1. trigonal CsGeBiBr₆ (space group P312, #149), (112̄0) face, 7.3 Å thick: DFT-r2SCAN ionization energy 7.0 eV